## Au0.508Ir0.492 [Fm-3m], random substitutional alloy
r²SCAN results
volume: 16 Å^3/atom

## InAl7N8 [Cm], Al vacancy, site 2a at 0.09 0 0.67, in equilibrium with the phases into which the crystal would decompose
r²SCAN with HSE06 band edges results
defect formation energy E^f for a mid-gap Fermi level: 5.66 eV

## columbite-type stannic oxide, antimony replacing tin
r²SCAN with HSE06 band edges results
(0/+1) thermodynamic transition level above the valence band edge: 3.11 eV
(0/+1) thermodynamic transition level below the conduction band edge: 0.02 eV
experiment: SnO2 (P42/mnm): defect level below the conduction band 35 meV (for Sb, donor); SnO2 (rutile, P42/mnm): defect level below the conduction band 0.034 eV (for Sb, donor, donor density 9.2e15 cm-3)

## Ba2Y2O5 [C2/m], Cl on O's site, site 2a at 0 0 0
r²SCAN with HSE06 band edges results
(0/+1) thermodynamic transition level above the valence band edge: 4.32 eV
(0/+1) thermodynamic transition level below the conduction band edge: 0.03 eV

## (001)-oriented Sr2La2Cr3MoO12 surface [C2/m], outermost layer a half layer of Cr, subsurface O
r²SCAN+U results
sphere-integrated magnetic moment of the topmost chromium atoms: 1.99 Bohr magnetons
sphere-integrated magnetic moment of the topmost molybdenum atoms: 0.46 Bohr magnetons

## hexagonal lanthana, nitrogen–aluminum complex (N(O)–Al(La))
HSE results
M_tot (q = +4): 1 Bohr magnetons
M_tot (q = +2): 1 Bohr magnetons
M_tot (q = -1): 0 Bohr magnetons

## CuInSiS4 [I-4], magnesium replacing indium, growth conditions giving the lowest defect formation energy
r²SCAN with HSE06 band edges results
remark: further charges may be stable
defect formation energy E^f for a mid-gap Fermi level: 0.25 eV

## MoSeS (molybdenum sulfide selenide) [P-3m1], missing selenium atom
DD-RSH-CAM results
(−1/0) thermodynamic transition level above the valence band edge: 0.72 eV
(−1/0) thermodynamic transition level below the conduction band edge: 0.53 eV

## BaSiN2 [Cmce], phosphorus replacing silicon, growth conditions giving the lowest defect formation energy
r²SCAN with HSE06 band edges results
defect formation energy E^f for a mid-gap Fermi level: 0.41 eV

## Ag2SnTe2Se [Cmc21], missing tin atom, growth conditions giving the lowest defect formation energy
r²SCAN+rVV10 with HSE06 band edges results
defect formation energy at the valence band maximum (q = 0): 0.96 eV
defect formation energy at the valence band maximum (q = -1): 1.35 eV
defect formation energy at the valence band maximum (q = -2): 2.12 eV

## CaBiO3 [P21/c], (10-1) surface, ending in O over O and O, from the bulk band edges
r²SCAN results
electron affinity (EA): 4.0 eV

## rhombohedral bismuth iodide, nickel replacing bismuth
HSE results
(0/+1) thermodynamic transition level above the valence band edge: 0.05 eV
(0/+1) thermodynamic transition level below the conduction band edge: 3.04 eV
(−1/0) thermodynamic transition level above the valence band edge: 0.35 eV
(−1/0) thermodynamic transition level below the conduction band edge: 2.73 eV
(−2/−1) thermodynamic transition level above the valence band edge: 2.77 eV
(−2/−1) thermodynamic transition level below the conduction band edge: 0.31 eV